Calculated properties

At the LAK with a full core hole on r2SCAN geometries level, an O atom (neighbours Ga at 1.87 Å (which has 4 O), In at 2.15 Å (5 O), In at 2.19 Å (5 O); 2.86 Å from the defect) at an O vacancy (charge 0; the missing O was bonded to 3 In; nearest metals In at 1.8 Å, In at 2.3 Å, In at 2.3 Å, Ga at 3.6 Å and Zn at 3.6 Å) in amorphous InGaZnO4 of low density (5.53 g/cm³) (1 eV broadening, energy scale calibrated to ZnO's measured peak) (remark: such values missed their lab check; a learned potential made the glass) shows an O K-edge absorption onset at a cross section of 0.25 Mb of 531.03 eV, an O K-edge XAS centroid (528–548 eV) of 538.22 eV, an O K-edge NEXAFS peak position (1st of 3) of 532.5 eV, an O K-edge absorption peak energy (2nd of 3 peaks) of 535.0 eV and a photon energy at the 3rd of 3 O K-edge absorption maxima of 538.8 eV.